Simulation summary

trigonal Co2Ni (P-3m1), transition: Curie; r²SCAN linear response; linear-response mean-field estimate of the Curie point: 2270 K; Weiss constant θ from linear-response Jij: 2270 K; spin-wave bandwidth (linear response): 917 meV; magnon stiffness (linear response): 820 meV Å²
Mn2Co5Sn (Amm2), transition: Curie; r²SCAN linear response; linear-response mean-field estimate of the Curie point: 1827 K; Weiss constant θ from linear-response Jij: 1470 K; spin-wave bandwidth (linear response): 998 meV; magnon stiffness (linear response): 518 meV Å²
cubic Fe5CoGe2 (Pn-3m), transition: Curie; r²SCAN linear response; linear-response mean-field estimate of the Curie point: 1607 K; Weiss constant θ from linear-response Jij: 1564 K; spin-wave bandwidth (linear response): 789 meV